{"compound": "orthorhombic CoCu2", "space_group": "Cmcm, #63", "method": "optB88-vdW", "density of states within about 0.4 eV of the Fermi level [states/eV per atom]": 0.973, "spin polarisation near the Fermi level [%]": -63.48, "largest spin moment on one atom [μB]": 1.393}
{"compound": "orthorhombic CrMnAs2", "space_group": "Pmn21, #31", "method": "DFT (PBEsol)", "density of states within about 0.4 eV of the Fermi level [states/eV per atom]": 0.693, "spin polarisation near the Fermi level [%]": -8.97, "largest spin moment on one atom [μB]": 2.092}
{"compound": "cubic TaRuCoAl", "space_group": "F-43m, #216", "method": "SOGGA", "density of states within about 0.4 eV of the Fermi level [states/eV per atom]": 0.585, "spin polarisation near the Fermi level [%]": 37.84, "largest spin moment on one atom [μB]": 0.806}
{"compound": "hexagonal Ti2Sn", "space_group": "P63/mmc, #194", "method": "AM05", "density of states within about 0.4 eV of the Fermi level [states/eV per atom]": 0.961}
{"compound": "tetragonal SnGeSi2C2", "space_group": "I-4m2, #119", "system": "1/1 SL", "method": "DFT (PBEsol)", "density of states within about 0.4 eV of the Fermi level [states/eV per atom]": 0.307}
{"compound": "trigonal Cu2Al3", "space_group": "P-3m1, #164", "method": "r2SCAN+SOC", "density of states within about 0.4 eV of the Fermi level [states/eV per atom]": 0.225}
{"compound": "K2Ga2O2TeS", "space_group": "Pmm2", "system": "2 + 2 superlattice", "method": "LAK", "remark": "doubtful: the k-mesh, or the interpolation on it, may be too coarse", "density of states within about 0.4 eV of the Fermi level [states/eV per atom]": 0.146}
{"compound": "MnB", "space_group": "I41/amd", "method": "optB88-vdW", "density of states within about 0.4 eV of the Fermi level [states/eV per atom]": 0.759, "spin polarisation near the Fermi level [%]": 25.23, "largest spin moment on one atom [μB]": 1.494}
{"compound": "TaWS4", "space_group": "R3m", "system": "1 + 1 superlattice", "method": "HSE06+D3(BJ)", "density of states within about 0.4 eV of the Fermi level [states/eV per atom]": 0.276}
{"compound": "orthorhombic TiNbFe3Pt3", "space_group": "Pmm2, #25", "system": "1/1 SL", "method": "r2SCAN meta-GGA", "remark": "doubtful", "density of states within about 0.4 eV of the Fermi level [states/eV per atom]": 0.512, "spin polarisation near the Fermi level [%]": -67.24, "largest spin moment on one atom [μB]": 2.731}
{"compound": "In8TeSeS2", "space_group": "Pmm2", "system": "1 + 1 superlattice", "method": "r2SCAN+SOC", "remark": "doubtful", "density of states within about 0.4 eV of the Fermi level [states/eV per atom]": 0.242}
{"compound": "ScCo3B2", "space_group": "P6/mmm", "method": "DFT (PBEsol)", "density of states within about 0.4 eV of the Fermi level [states/eV per atom]": 0.610}
{"compound": "orthorhombic Ir2Rh4Al3Ga3", "space_group": "Pmmm, #47", "system": "1/1 SL", "method": "r2SCAN meta-GGA", "density of states within about 0.4 eV of the Fermi level [states/eV per atom]": 0.337}
{"compound": "tetragonal NbAl", "space_group": "P4/mmm, #123", "method": "r2SCAN meta-GGA", "density of states within about 0.4 eV of the Fermi level [states/eV per atom]": 0.504, "elastic constant C11 [GPa]": 319.9, "elastic constant C12 [GPa]": 35.56, "elastic constant C13 [GPa]": 111.5, "elastic constant C33 [GPa]": 216.6, "elastic constant C44 [GPa]": 113.5}
{"compound": "In", "space_group": "I4/mmm", "method": "r2SCAN-L", "density of states within about 0.4 eV of the Fermi level [states/eV per atom]": 0.476}
{"compound": "orthorhombic Co2PtPdCuSi", "space_group": "Pmm2, #25", "system": "3/3 SL", "method": "DFT (PBEsol)", "density of states within about 0.4 eV of the Fermi level [states/eV per atom]": 1.015, "spin polarisation near the Fermi level [%]": -58.79, "largest spin moment on one atom [μB]": 1.914}
{"compound": "orthorhombic Nb2Pd3Pt3", "space_group": "Pmmm, #47", "system": "1/1 SL", "method": "HSE06 hybrid DFT", "density of states within about 0.4 eV of the Fermi level [states/eV per atom]": 0.341}
{"compound": "hexagonal Pd3Cd", "space_group": "P63/mmc, #194", "method": "HSE03", "density of states within about 0.4 eV of the Fermi level [states/eV per atom]": 0.645}
{"compound": "TiCrAu10", "space_group": "Pmmm", "system": "1 + 1 superlattice", "method": "DFT (PBEsol)", "density of states within about 0.4 eV of the Fermi level [states/eV per atom]": 0.606, "spin polarisation near the Fermi level [%]": 11.81, "largest spin moment on one atom [μB]": 3.496}
{"compound": "CrB-type NiB", "method": "MS-B86bl", "density of states within about 0.4 eV of the Fermi level [states/eV per atom]": 0.295}
{"compound": "V4InGaC2", "space_group": "P-6m2", "system": "1 + 1 superlattice", "method": "WC", "density of states within about 0.4 eV of the Fermi level [states/eV per atom]": 0.631}
{"compound": "cubic Pd2AuSn", "space_group": "Fm-3m, #225", "method": "vdW-DF3-opt2", "density of states within about 0.4 eV of the Fermi level [states/eV per atom]": 0.430}
{"compound": "CdHgSeS", "space_group": "P3m1", "system": "3 + 3 superlattice", "method": "r2SCAN meta-GGA", "remark": "doubtful: the k-mesh, or the interpolation on it, may be too coarse", "density of states within about 0.4 eV of the Fermi level [states/eV per atom]": 0.303}
{"compound": "D022 NbPd3", "space_group": "I4/mmm", "method": "r2SCAN meta-GGA", "density of states within about 0.4 eV of the Fermi level [states/eV per atom]": 0.476}
{"compound": "Y4N", "space_group": "C2/c", "method": "vdW-DF-cx", "density of states within about 0.4 eV of the Fermi level [states/eV per atom]": 1.264}
{"compound": "tetragonal Ru2Co2Cu2AlGa", "space_group": "P4mm, #99", "system": "1/1 SL", "method": "DFT-LDA", "density of states within about 0.4 eV of the Fermi level [states/eV per atom]": 1.138, "spin polarisation near the Fermi level [%]": -30.95, "largest spin moment on one atom [μB]": 1.041}
{"compound": "tetragonal NaPoSeS", "space_group": "I-4m2, #119", "system": "1/1 SL", "method": "DFT (PBEsol)", "remark": "doubtful", "density of states within about 0.4 eV of the Fermi level [states/eV per atom]": 0.264}
{"compound": "tetragonal Cr2C", "space_group": "I4/mcm, #140", "method": "HSE12", "density of states within about 0.4 eV of the Fermi level [states/eV per atom]": 0.449}
{"compound": "Mg2YLuAu4Zn4", "space_group": "P2/c", "system": "2 + 2 superlattice", "method": "MS-PBEl", "density of states within about 0.4 eV of the Fermi level [states/eV per atom]": 0.418}
{"compound": "monoclinic HfLi2Ag2Hg", "space_group": "Cm, #8", "method": "DFT (PBEsol)", "density of states within about 0.4 eV of the Fermi level [states/eV per atom]": 0.464}
{"compound": "trigonal TaNbS4", "space_group": "P-3m1, #164", "system": "2/2 SL", "method": "DFT-LDA", "density of states within about 0.4 eV of the Fermi level [states/eV per atom]": 0.684}
{"compound": "monoclinic PtAuIn3", "space_group": "P2/m, #10", "system": "1/1 SL", "method": "v2-sregTM", "density of states within about 0.4 eV of the Fermi level [states/eV per atom]": 0.309}